Simulation summary

- NdCuO3 in R-3c: r²SCAN+U formation energy -2.22 eV per atom
- IrLaNdO6Rh in #146: r2SCAN formation energy -2.27 eV per atom